Calculated properties

When an O atom (bonded to 3 In; 3.45 Å from the defect) at an O vacancy holding one H (charge -1; as H on metal; the missing O was bonded to 1 In and 2 Zn; nearest metals Zn at 1.9 Å, In at 2.4 Å, Zn at 2.8 Å, Ga at 3.2 Å and Ga at 3.4 Å) in a-InGaZnO₄ (low density, 5.24 g/cc) is calculated with HSE06 on r²SCAN geometries (remark: such values missed their lab check; a learned potential made the glass; metals trap two of the electrons, and in HSE06 such forms are almost never as stable as charge +1), the quadrupole coupling C_Q of ¹⁷O is 5.10 MHz.